Computed values

With PBEsol, we obtain for Nb<sub>V</sub> in VCuMgO<sub>4</sub> (space group Cmcm) (1 of 6 replaced) an a-axis lattice constant of 5.736 Å, a cell parameter along the b axis of 8.658 Å, a c-axis length of 6.222 Å, a mean dopant-site bond length (CN = 4) of 1.861 Å and a relative variation of the volume per atom of 1.368 %.
With PBEsol, we obtain for Cl<sub>B</sub> in BaB<sub>6</sub> (space group Pm-3m) (2.08% Cl substitution) an a-axis lattice constant of 4.267 Å, a mean dopant-site bond length (CN = 5) of 2.230 Å and a relative variation of the volume per atom of 1.882 %.
With r2SCAN+D3(BJ), we obtain for Te<sub>S</sub> (site 2 of 4) in BS<sub>2</sub> (space group P2<sub>1</sub>/c) (6.25% Te substitution) an a-axis lattice constant of 6.983 Å, a cell parameter along the b axis of 10.51 Å, a c-axis length of 7.837 Å, a d<sub>avg</sub> (doped site to nearest atom) of 2.138 Å and a relative variation of the volume per atom of 3.128 %.
With r2SCAN, we obtain for As<sub>Ge</sub> in NiZrGe (space group P4/nmm) (1 of 8 replaced) an a-axis lattice constant of 3.841 Å, a c-axis length of 6.407 Å, a mean dopant-site bond length (CN = 9) of 2.633 Å and a relative variation of the volume per atom of -0.184 %.
Calculations on Al<sub>4</sub>B<sub>4</sub>N<sub>7</sub>P (space group Pm) with r2SCAN yield an a-axis lattice constant of 5.598 Å, a cell parameter along the b axis of 2.771 Å, a c-axis length of 9.518 Å and a ∠(a, c) of the conventional cell of 95.33 degrees.
Calculations on Bi<sub>2</sub>LiK<sub>2</sub>Rb<sub>3</sub> (space group R-3m) with HSE06 yield an a-axis lattice constant of 6.243 Å, a c-axis length of 30.03 Å, a crystal density of 3.734 g/cm³, an avg. NN distance r<sub>NN</sub> of 3.365 Å and a Rb–neighbour distance averaged over the 14 closest atoms of 4.085 Å.
With r2SCAN, we obtain for La<sub>6</sub>GeSe<sub>5</sub> (space group C2/m) an a-axis lattice constant of 7.520 Å, a cell parameter along the b axis of 13.04 Å and a c-axis length of 7.531 Å.
Calculations on CaYPt4In2 (space group P-6m2) with r2SCAN yield an a-axis lattice constant of 4.553 Å and a c-axis length of 9.038 Å.